Computed values

| Compound | Space group | Case | Theory | Result |
|---|---|---|---|---|
| indium(III) chloride | - | 2D sheet | HSE | mean distance to the nearest neighbour 2.534 Å; height between the outermost atoms 2.882 Å; lattice constant a 6.511 Å; mean distance from the Cl site to its 2 nearest neighbours 2.534 Å |
| CdMg7S6Se2 | P3m1 | - | MS0 | hole mass (harmonic mean over directions) 0.695 m_e |